SrLaInSiO6 in R3; r²SCAN; magnetic moment per atom: 0.00 μ_B/atom
Ba4La2Fe3GaO12F2 in P4mm; r2SCAN+U; magnetic moment per atom: 0.00 μ_B/atom